DFT results

Calculations on PdCu5 [C2/m] (+1.6% (010) biaxial strain, out-of-plane dimension fixed) with PBE+SOC yield a density of states within about 0.2 eV of the Fermi level of 0.329 states/eV per atom.
With r2SCAN, we obtain for Cu5NiSn2 [Amm2] ((010) in-plane biaxial strain of -3%) a density of states within about 0.2 eV of the Fermi level of 0.369 states/eV per atom and a mean in-plane stress, positive in tension of -4.556 GPa.